First-principles data

adsorbate-free Rh(111), C atom (in a molecule with no bond to the surface; bonded to 3 H and C; one of 3 alike) of intact adsorbed GaEt3, coverage 1.01 per nm²
functional: r2SCAN ΔSCF on r2SCAN+rVV10 geometries
remark: not checked against measurements; at best metastable, as a reacted form is lower
initial-state part of the C 1s shift (relative to C bonded to 3 H and C in gaseous GaEt3, after adding the adsorbate-free surface's work function): 1.36 eV

(2×1)-reconstructed Si<sub>0.5</sub>Ge<sub>0.5</sub>(100) with each dimer atom capped by a single Cl, C atom (in C5H5; bonded to 2 C, and to Si of the surface) of reacted MgCp2 (turned into C10H10ClMg (with Cl from the slab, on Cl and Si)), coverage 0.82 per nm²
functional: r2SCAN ΔSCF on r2SCAN+rVV10 geometries
remark: not checked against measurements; one random arrangement of the alloy; other products may be lower
initial-state part of the C 1s shift (relative to C bonded to H, 2 C and Mg in gaseous MgCp2): 1.47 eV

hydroxylated (001) face of monoclinic-phase HfO<sub>2</sub> bearing 7.6 bridging OH groups per square nanometer, C atom (bonded to H and 2 O) of intact adsorbed HCOOH, coverage 0.95 per nm²
functional: r2SCAN ΔSCF on r2SCAN+rVV10 geometries
remark: not checked against measurements; at best metastable, as a reacted form is lower
initial-state part of the C 1s shift (relative to C bonded to H and 2 O in gaseous HCOOH): 0.88 eV

O/TiN(111) (1 ML in bulk-continuation N sites, 1/3 of the O present as OH), C atom (in C8H27HfN4; bonded to 3 H and N; one of 8 alike) of reacted Hf(NMe2)4 (turned into C8H27HfN4 (with H3 from the slab, on O)), coverage 0.62 per nm²
functional: r2SCAN ΔSCF on r2SCAN+rVV10 geometries
remark: not checked against measurements; an idealized termination; other products may be lower
initial-state part of the C 1s shift (relative to C bonded to 3 H and N in gaseous Hf(NMe2)4, a mean over 8 such atoms, after adding the adsorbate-free surface's work function): 1.44 eV

low-cristobalite SiO<sub>2</sub> (101) facet terminated by single silanols at 4.9/nm², C atom (in C2H6NSb; bonded to 3 H and N; one of 2 alike) of the adsorbed product of the step O-Sb(NMe2)2* + H → O-Sb(NMe2)* + HNMe2 (earlier: Sb(NMe2)3 binds at O-H and loses NMe2 as HNMe2), coverage 0.61 per nm²
functional: r2SCAN ΔSCF on r2SCAN+rVV10 geometries
remark: not checked against measurements; the product may have lower forms
initial-state part of the C 1s shift (relative to C bonded to 3 H and N in gaseous Sb(NMe2)3): 0.60 eV

m-zirconium oxide, Al–C complex (Al<sub>Zr</sub>–C<sub>O</sub>), charge +1, on the O site with 3 Zr at 2.05 to 2.16 Å, atom: C with 2 O at 1.44 to 1.49 Å, 1 Al at 1.92 Å and 1 Zr at 2.39 Å, part of the defect
functional: r2SCAN ΔSCF
remark: such values missed their lab check
initial-state part of the C 1s shift (relative to interstitial C at charge +4): -6.34 eV

uncovered (111) face of CoSi<sub>2</sub> with a terminal silicon–cobalt–silicon trilayer, C atom (bonded to 3 H and C; one of 3 alike) of intact adsorbed tBuOH, coverage 0.91 per nm²
functional: r2SCAN ΔSCF on r2SCAN+rVV10 geometries
remark: not checked against measurements
initial-state part of the C 1s shift (relative to C bonded to 3 H and C in gaseous tBuOH, after adding the adsorbate-free surface's work function): 1.64 eV